Within PBE, MgPb (space group P4/mmm, No. 123) (+3.6% (001) biaxial strain, out-of-plane dimension fixed) is found to have a N(E) within ~0.2 eV of E_F of 0.473 states/eV per atom, a mean Fermi speed of 11.74 10⁵ m/s and a mean in-plane stress (negative in compression) of 2.446 GPa.
umangite (Cu3Se2) was studied in LAK, where its N(E) within ~0.2 eV of E_F equals 0.818 states/eV per atom.
WTiSe2Te2 (space group P-6m2) was studied in PBE+rVV10L, where its N(E) within ~0.2 eV of E_F equals 0.513 states/eV per atom.
Within LAK, WMoN (space group I41md) (+2% uniaxial strain along [110], other dimensions held) is found to have a N(E) within ~0.2 eV of E_F of 0.565 states/eV per atom.
Mg3Bi (space group Pm-3m, No. 221) (lattice parameters set to Mg3Sb values) was studied in LDA (VWN), where its N(E) within ~0.2 eV of E_F equals 0.367 states/eV per atom.
zinc-blende FeN (-1.6% [110] uniaxial strain) was studied in optB88-vdW, where its N(E) within ~0.2 eV of E_F equals 0.622 states/eV per atom, its mean Fermi speed equals 3.735 10⁵ m/s, its elastic strain energy equals 1.825 meV atom⁻¹ and its uniaxial tensile stress (negative in compression) equals -3.686 GPa.
Within PBE, VRuSi (space group F-43m, No. 216) is found to have a N(E) within ~0.2 eV of E_F of 1.506 states/eV per atom and a mean Fermi speed of 2.271 10⁵ m/s.
Zr3S2Se4 (space group P-3m1, No. 164) (lattice parameters set to Pt3S2Se4 values) was studied in rev-vdW-DF2, where its N(E) within ~0.2 eV of E_F equals 0.161 states/eV per atom.
Within PBEsol, Ni3Cu3Sn2 (space group Amm2, No. 38) ((001)-plane biaxial strain: +1.2%) is found to have a N(E) within ~0.2 eV of E_F of 0.531 states/eV per atom, an elastic strain energy of 2.676 meV atom⁻¹ and a mean in-plane stress (negative in compression) of 2.765 GPa.
Within PBE, FeAgSi2 (space group Pmn21) (at 6 GPa) is found to have a N(E) within ~0.2 eV of E_F of 0.201 states/eV per atom, a spin polarization ratio near the Fermi energy of 79.53 % and a largest local magnetic moment (spin contribution) of 1.057 μ_B.
Bi2MnAlO6 (space group R3, No. 146) was studied in PBEsol, where its N(E) within ~0.2 eV of E_F equals 0.296 states/eV per atom, its spin polarization ratio near the Fermi energy equals 100 % and its largest local magnetic moment (spin contribution) equals 3.565 μ_B.
W4TiN5 (space group I4/m, No. 87) (under 3 GPa) was studied in r²SCAN, where its N(E) within ~0.2 eV of E_F equals 0.470 states/eV per atom.
Within rev-vdW-DF2, a two-dimensional structure of MoReSe4 is found to have a N(E) within ~0.2 eV of E_F of 0.448 states/eV per atom.
Si3GeSn2 (space group Imm2, No. 44) ((001)-plane biaxial strain: +1%) was studied in PBE (remark: doubtful), where its N(E) within ~0.2 eV of E_F equals 0.084 states/eV per atom.
A two-dimensional structure of SiTe2 was studied in WC, where its N(E) within ~0.2 eV of E_F equals 0.432 states/eV per atom.
Within PBEsol, Ta2Ti2CN3 (space group Cm) is found to have a N(E) within ~0.2 eV of E_F of 0.488 states/eV per atom.